Computed values

copper(I) tetrafluoroborate (P21/c) by r2SCAN meta-GGA -> mean Bader charge (Cu) 0.82 e, mean Bader charge (B) 2.52 e, mean Bader charge (F) -0.83 e
Zr2GaP (P21/m) by r2SCAN meta-GGA -> energy of formation -1.04 eV per atom